As_2O≡Ga• centre near the interface of Al2O3 on Ga-terminated GaAs(001), GaAs side, 0.7 Å from interface 1, i.e. the upper (001) face of GaAs with cation termination meeting Al2O3 by HSE (remark: one site in one model; this method failed its lab check on Si and SiC) => (+1/-1) charge transition level above the VBM of GaAs 1.13 eV
As dangling bond bonded to three Ga in the HfO2/GaAs(110) interfacial region, 1.1 Å into the GaAs from interface 2, lower (110) face of GaAs against HfO2 by TASK (remark: one site in one model; one charge is only metastable; the same calculation in HSE06 failed its lab check on Si and SiC) => (+1/0) charge transition level above the VBM of GaAs -0.85 eV
interstitial hydrogen close to the interface between pseudomorphic Al0.25Ga0.75As and GaAs(001), 5.6 Å into the Al0.25Ga0.75As from interface 1, bonded to 1 As + 1 Ga at charge +1, bonded to 1 Al at charge -1 by HISS (remark: one site in one model; a metastable level in HSE06; the same calculation in HSE06 missed its lab check) => (+1/0) charge transition level above the VBM of GaAs 1.38 eV, (0/-1) charge transition level above the VBM of GaAs 0.41 eV